Compound; Case; Functional; Remark; Al 2p3/2 BE (vs. E_vac of the adsorbate-free surface, one-point calibration to experiment) [eV]
bare α-Al2O3 (0001) substrate; "surface Al atom (bonded to 3 O, and to Cl of the adsorbate; 0.2 Å above the adsorbate-free surface's top heavy atom; one of 2 alike) beside intact adsorbed SiH2Cl2, surface coverage 0.73 nm⁻²"; HSE06 ΔSCF on r2SCAN+rVV10 geometries; "its lab check passed, but had no case like this; its calibration, in a metal, may not carry over; at best metastable, as a reacted form is lower"; 78.87